Computed values

Calculations on Mo((CH3)3CN)2(N(CH3)2)2 adsorbed on Mo(110) precovered with 14.3 Zn per nm² (1.75 nm² cell) with rev-vdW-DF2 yield a minimum adsorbate–surface Mo–Zn distance of 3.12 angstrom, a minimum adsorbate–surface N–Zn distance of 2.12 angstrom, a length of the longest C-C bond within the adsorbed species of 1.54 angstrom, a length of the longest Mo-N bond within the adsorbed species of 2.18 angstrom and a length of the longest C-N bond within the adsorbed species of 1.48 angstrom.